{"compound": "monoclinic Cd2ZnTe3", "space_group": "Cc", "method": "derived from a search for surface states (r2SCAN)", "remark": "may differ on a face or cut of like energy", "surface band gap as a percentage of the bulk gap at the semi-local level [%]": 100}
{"compound": "tetragonal magnesium indium telluride (MgIn2Te4)", "space_group": "I-4", "method": "derived from a search for surface states (r2SCAN+rVV10)", "remark": "may differ on a face or cut of like energy", "surface band gap as a percentage of the bulk gap at the semi-local level [%]": 70}
{"compound": "CdAsP", "space_group": "I212121", "method": "derived from a search for surface states (r2SCAN)", "remark": "may differ on a face or cut of like energy", "surface band gap as a percentage of the bulk gap at the semi-local level [%]": 38}
{"compound": "epsilon-Ag2V4O11", "space_group": "C2/m", "method": "derived from a search for surface states (r2SCAN)", "surface band gap as a percentage of the bulk gap at the semi-local level [%]": 63}